First-principles data

Compound; Symmetry; Theory; Result
CuNiRhS4; Imma; r2SCAN meta-GGA; "principal component of the electric field gradient at the copper site 0.93 ×10²¹ V/m²; (V_xx − V_yy)/V_zz at the Cu site 0.92; Cu NQCC (absolute value) 4.96 MHz; highest Cu NQR frequency 2.81 MHz; principal component of the electric field gradient at the nickel site -2.64 ×10²¹ V/m²; (V_xx − V_yy)/V_zz at the Ni site 0.31"
calcium silicon nitride (CaSiN2); No. 64; r2SCAN meta-GGA; "principal component of the electric field gradient at the calcium site -5.68 ×10²¹ V/m²; (V_xx − V_yy)/V_zz at the Ca site 0.53; Ca NQCC (absolute value) 5.60 MHz; highest Ca NQR frequency 1.16 MHz; principal component of the electric field gradient at the silicon site 1.87 ×10²¹ V/m²; (V_xx − V_yy)/V_zz at the Si site 0.50"
AlC2SbV4; No. 187; r2SCAN meta-GGA; "principal component of the electric field gradient at the antimony site -24.4 ×10²¹ V/m²; (V_xx − V_yy)/V_zz at the Sb site 0.03; Sb NQCC (absolute value) 320 MHz; highest Sb NQR frequency 96.1 MHz"
RbTlAl2Br8; R-3; r2SCAN+rVV10; "principal component of the electric field gradient at the rubidium site -2.08 ×10²¹ V/m²; (V_xx − V_yy)/V_zz at the Rb site 0.00; Rb NQCC (absolute value) 6.71 MHz; highest Rb NQR frequency 3.35 MHz; principal component of the electric field gradient at the thallium site 0.51 ×10²¹ V/m²; (V_xx − V_yy)/V_zz at the Tl site 0.00"
BiCaCl6Fr; No. 149; r2SCAN+rVV10; "principal component of the electric field gradient at the francium site -7.44 ×10²¹ V/m²; (V_xx − V_yy)/V_zz at the Fr site 0.00; principal component of the electric field gradient at the calcium site 0.103 ×10²¹ V/m²; (V_xx − V_yy)/V_zz at the Ca site 0.00; Ca NQCC (absolute value) 0.102 MHz; highest Ca NQR frequency 0.022 MHz"
lomonosovite (Na5O13PSi2Ti2); -; r2SCAN meta-GGA; "principal component of the electric field gradient at the phosphorus site 2.22 ×10²¹ V/m²; (V_xx − V_yy)/V_zz at the P site 0.24"
Br8HgK3Rb3; No. 166; r2SCAN+rVV10; "principal component of the electric field gradient at the rubidium site -2.66 ×10²¹ V/m²; (V_xx − V_yy)/V_zz at the Rb site 0.91; Rb NQCC (absolute value) 8.60 MHz; highest Rb NQR frequency 4.86 MHz; principal component of the electric field gradient at the potassium site 0.99 ×10²¹ V/m²; (V_xx − V_yy)/V_zz at the K site 0.56"
AgGdSeSrTe2; No. 63; r2SCAN+rVV10; "principal component of the electric field gradient at the silver site -0.95 ×10²¹ V/m²; (V_xx − V_yy)/V_zz at the Ag site 0.92; principal component of the electric field gradient at the strontium site -1.48 ×10²¹ V/m²; (V_xx − V_yy)/V_zz at the Sr site 0.06; Sr NQCC (absolute value) 10.9 MHz; highest Sr NQR frequency 1.82 MHz"